First-principles data

formula & symmetry & case & theory & remark & enthalpy of formation [eV per atom] \\
\hline
PbBeS2 & R3m & - & GGA-PBE & doubtful: it includes the strain energy of another functional's geometry & -0.47 \\
ordered Si₀.₅Sn₀.₅ & Amm2 & - & r²SCAN & - & 0.45 \\
Ti2TaW3Al10 & P4mm & - & GGA-PBEsol & doubtful: it includes the strain energy of another functional's geometry & -0.19 \\
PbSi₄C₃Ge₂ & P3m1 & - & r²SCAN & - & 0.08 \\
Sr₂TiIrS₆ (strontium titanium iridium sulfide) & I4/m & - & LAK & doubtful: it includes the strain energy of another functional's geometry & -1.36 \\
ScGa₂AlO₆ (scandium gallium aluminum oxide) & R3 & R3 order with 54% unlike pairs & SevenNet-l3i5 (machine-learned potential) & - & -2.51 \\
LiAgO (lithium silver oxide) & R3m & - & DFT-LDA & doubtful: it includes the strain energy of another functional's geometry & -1.00 \\
Mg₅ZnO₆ (magnesium zinc oxide) & Cm & - & r²SCAN & doubtful: it includes the strain energy of another functional's geometry & -2.69 \\
Sc2Ge2S5 & P-3m1 & - & PBE+D2 & - & -1.16 \\
ordered MoSe₀.₅Te₁.₅ & P3m1 & - & rev-vdW-DF2 & - & -0.34 \\
Zr2SiGe & Pmmm & - & GGA-PBE & doubtful: it includes the strain energy of another functional's geometry & -0.57 \\
Li₂TaNbO₆ (lithium tantalum niobium oxide) & P4/mmm & - & GGA-PBEsol & - & -2.58 \\
In2BPAs2 & I-4m2 & - & GGA-PBE & - & 0.10 \\
HfSSe & R3m & - & revTPSS & doubtful: it includes the strain energy of another functional's geometry & -1.30 \\
RhTe₂ (rhodium telluride) & Pnnm & - & WC & doubtful: it includes the strain energy of another functional's geometry & -0.42 \\
LiPdSi₂ (lithium palladium silicide) & Cmcm & - & SCAN & doubtful: it includes the strain energy of another functional's geometry & -0.31 \\